DFT results

Compound, Space group, System, Method, Remark, Result
beta-Ga2O3, C2/m, hafnium-oxygen pair (Hf_Ga–O_i), PBE0, -, (2+/+) double donor level above the valence band 1.28 eV; (+/-) transition level above the valence band 2.83 eV
Nb2NiRuSn2, I-42d, vacant ruthenium site (Vac_Ru), r2SCAN with HSE06 band edges, -, (2+/+) double donor level above the valence band 0.54 eV; (2+/+) double donor level below the conduction band 0.03 eV; (+/0) donor level above the valence band 0.56 eV; (+/0) donor level below the conduction band 0.01 eV
Sr3AlAs3, Cmce, "selenium-on-arsenic substitution (Se_As), at (x, y, z) = (0.16, 0.2, 0.62), Wyckoff 16g", HSE06, -, (+/0) donor level above the valence band 1.55 eV; (+/0) donor level below the conduction band 0.03 eV
AuAsO4, C2/c, "S on O's site, site 8f at 0.02 0.23 0.07", r2SCAN with HSE06 band edges, -, (+/0) donor level above the valence band 0.86 eV; (+/0) donor level below the conduction band 2.86 eV
olivine-type Mg2SiS4, Pnma, silicon self-interstitial (Si_i), r2SCAN with HSE06 band edges, -, (-/2-) double acceptor level above the valence band 3.46 eV; (-/2-) double acceptor level below the conduction band 0.57 eV
ZnAl2Te4, I-4, "Te on Al's site, site 2b at 0 0 0.5", r2SCAN+rVV10 with HSE06 band edges, further charges may be stable, (+/0) donor level above the valence band 0.82 eV; (+/0) donor level below the conduction band 1.63 eV; (0/-) acceptor level above the valence band 1.30 eV; (0/-) acceptor level below the conduction band 1.14 eV; (-/3-) transition level above the valence band 2.06 eV; (-/3-) transition level below the conduction band 0.38 eV
Rb3PdH5, P4/mbm, "vacant hydrogen site (Vac_H), 2b site (0, 0, 0.5)", r2SCAN with HSE06 band edges, further charges may be stable, (+/0) donor level above the valence band 2.56 eV; (+/0) donor level below the conduction band 1.24 eV; (0/-) acceptor level above the valence band 3.57 eV; (0/-) acceptor level below the conduction band 0.23 eV
Cu2MgSnSe4, I-4, Al on Mg's site, HSE06, -, (+/0) donor level above the valence band 0.96 eV; (+/0) donor level below the conduction band 0.01 eV
Ag6Mo10O33, P-1, interstitial Ag, r2SCAN with HSE06 band edges, further charges may be stable, (+/0) donor level above the valence band 2.42 eV; (+/0) donor level below the conduction band 0.70 eV
Si2SeS3, Cm, vacant selenium site (Vac_Se), DD-RSH-CAM, -, (0/-) acceptor level above the valence band 3.94 eV; (0/-) acceptor level below the conduction band 0.52 eV
fergusonite LuTaO4, C2/c, lutetium self-interstitial (Lu_i), HSE06, -, (3+/2+) triple donor level above the valence band 3.91 eV; (3+/2+) triple donor level below the conduction band 1.81 eV; (2+/+) double donor level above the valence band 4.23 eV; (2+/+) double donor level below the conduction band 1.49 eV; (+/0) donor level above the valence band 4.66 eV; (+/0) donor level below the conduction band 1.06 eV
wurtzite GaN, P63mc, arsenic-magnesium pair (As_N–Mg_Ga), r2SCAN, As_N–Mg_Ga can rearrange into a lower defect, (0/-) acceptor level above the valence band 0.86 eV
BaSi2P2, P42mc, O on P's site, r2SCAN with HSE06 band edges, -, (+/-) transition level above the valence band 1.08 eV; (+/-) transition level below the conduction band 0.26 eV
Ca2ZrO4, Pbam, zirconium-on-calcium antisite (Zr_Ca), r2SCAN with HSE06 band edges, further charges may be stable, (2+/+) double donor level above the valence band 4.47 eV; (2+/+) double donor level below the conduction band 0.99 eV
Ba5SnTe6, C2/m, "fluorine-on-tellurium substitution (F_Te), 8j site at (0.24, 0.34, 0.74)", r2SCAN+rVV10 with HSE06 band edges, -, (+/0) donor level above the valence band 1.95 eV; (+/0) donor level below the conduction band 0.35 eV; (0/-) acceptor level above the valence band 2.13 eV; (0/-) acceptor level below the conduction band 0.16 eV
wolframite-type MgWO4, P2/c, magnesium-on-tungsten antisite (Mg_W), r2SCAN with HSE06 band edges, -, (0/-) acceptor level above the valence band 1.64 eV; (0/-) acceptor level below the conduction band 3.21 eV; (-/2-) double acceptor level above the valence band 1.94 eV; (-/2-) double acceptor level below the conduction band 2.90 eV; (2-/3-) triple acceptor level above the valence band 3.29 eV; (2-/3-) triple acceptor level below the conduction band 1.56 eV